With r²SCAN+rVV10, we obtain for Cs<sub>2</sub>Np<sub>2</sub>Se<sub>6</sub>Zr (C2/m) an avg. Bader vol. (Cs) of 38.4 Å³, an avg. Bader vol. (Np) of 22.1 Å³, an avg. Bader vol. (Zr) of 13.9 Å³ and an avg. Bader vol. (Se) of 37.2 Å³. Calculations on TaMo4S10 (P1) with r²SCAN+rVV10 yield an avg. Bader vol. (Ta) of 12.0 Å³, an avg. Bader vol. (Mo) of 12.6 Å³ and an avg. Bader vol. (S) of 20.9 Å³. Calculations on Au<sub>3</sub>BiMg<sub>4</sub> (R-3m) with r²SCAN yield an avg. Bader vol. (Mg) of 6.3 Å³, an avg. Bader vol. (Au) of 30.7 Å³ and an avg. Bader vol. (Bi) of 43.6 Å³. Calculations on monoclinic HgLiNaSe2 (C2/m) with r²SCAN+rVV10 yield an avg. Bader vol. (Na) of 10.2 Å³, an avg. Bader vol. (Li) of 3.8 Å³, an avg. Bader vol. (Hg) of 29.1 Å³ and an avg. Bader vol. (Se) of 39.1 Å³. Calculations on BCaLaO<sub>4</sub> (Pnma) with r²SCAN yield an avg. Bader vol. (Ca) of 12.8 Å³, an avg. Bader vol. (La) of 18.5 Å³, an avg. Bader vol. (B) of 1.8 Å³ and an avg. Bader vol. (O) of 16.9 Å³. With r²SCAN, we obtain for In<sub>4</sub>Zn (I4/mmm) an avg. Bader vol. (Zn) of 18.2 Å³ and an avg. Bader vol. (In) of 25.3 Å³. Calculations on C<sub>16</sub>H<sub>14</sub>BN<sub>6</sub>Tl (P2<sub>1</sub>) with r²SCAN+rVV10 yield an avg. Bader vol. (Tl) of 33.0 Å³, an avg. Bader vol. (B) of 2.4 Å³, an avg. Bader vol. (C) of 10.6 Å³, an avg. Bader vol. (N) of 13.2 Å³ and an avg. Bader vol. (H) of 7.2 Å³. With r²SCAN+rVV10, we obtain for As<sub>2</sub>O<sub>11</sub>Te<sub>3</sub> (P-1) an avg. Bader vol. (As) of 7.8 Å³, an avg. Bader vol. (Te) of 16.1 Å³ and an avg. Bader vol. (O) of 15.1 Å³. With r²SCAN, we obtain for CHf<sub>3</sub>Si (Cmcm) an avg. Bader vol. (Hf) of 14.8 Å³, an avg. Bader vol. (Si) of 23.6 Å³ and an avg. Bader vol. (C) of 14.0 Å³. Calculations on Au<sub>2</sub>CuNi (Cmmm) with r²SCAN yield an avg. Bader vol. (Ni) of 10.9 Å³, an avg. Bader vol. (Cu) of 10.6 Å³ and an avg. Bader vol. (Au) of 17.6 Å³. With r²SCAN+U, we obtain for AmKO<sub>12</sub>W<sub>4</sub> (P4/mmm) an avg. Bader vol. (K) of 14.9 Å³, an avg. Bader vol. (Am) of 17.8 Å³, an avg. Bader vol. (W) of 9.3 Å³ and an avg. Bader vol. (O) of 13.3 Å³. Calculations on Ni<sub>5</sub>Pt<sub>7</sub> (Pmm2) with r²SCAN yield an avg. Bader vol. (Ni) of 10.5 Å³ and an avg. Bader vol. (Pt) of 16.0 Å³.